Simulation summary

Compound, Symmetry, Case, Theory, Result
TiP-type ZrAs, -, started as P63/mmc, r²SCAN, "near-Fermi-level density of states (DOS, window half-width ≈ 0.2 eV) 0.323 states/eV per atom"
tetragonal Fe2CoPd, P4/mmm, -, GGA-PBE, "near-Fermi-level density of states (DOS, window half-width ≈ 0.2 eV) 0.692 states/eV per atom; mean magnitude of the group velocity on the Fermi surface 3.342 10⁵ m/s; spin polarisation near the Fermi level -56.17 %; largest single-site spin moment (m_max) 2.875 μ_B"